crystal & symmetry & system & theory & remark & result \\
\hline
titanium interstitial in amorphous HfAl₂O₅ & - & EF halfway between the valence and conduction band edges & r2SCAN+rVV10 on r2SCAN geometries & not checked against measurements; a learned potential made the glass & lowest-energy charge state 4 e \\
ZnTe & F-43m & vacancy of Zn, net spin 0 μB at charge 0 and 1 μB at charge -1 & DD-r2SCAN & the spin is unsure & offset ΔQ of the potential energy curve minima for charge states 0 and -1 14.27 amu^½ Å; maximum ionic displacement between the 0 and -1 charge states 0.72 Å \\
reaction Ru(Me-amd)2(CO)2* → Ru(Me-amd)2(CO)* + CO* on Ru/Si-terminated CsCl-type RuSi(110) & - & Me-amd: N,N'-dimethylacetamidinate & RPBE//rev-vdW-DF2 & the barrier may be too low, as DFT didn't follow the whole path; the reactant is unbound in this method, so this means little & barrier height from the adsorbed reactant to the transition state 0.07 eV \\
Cu (copper) & Fm-3m & substitutional Mg-P pair (both on Cu sites), 108-site supercell, pair separation 3.58 Å, lattice-site separation 3.57 Å, 4 common host neighbors & PBEsol on rescaled r2SCAN geometries & the same calculation in r2SCAN missed its lab check on indium's pairs in Cu and Ag; may not be converged with the k-mesh & binding energy Eb (positive values indicate an attractive interaction) -0.007 eV \\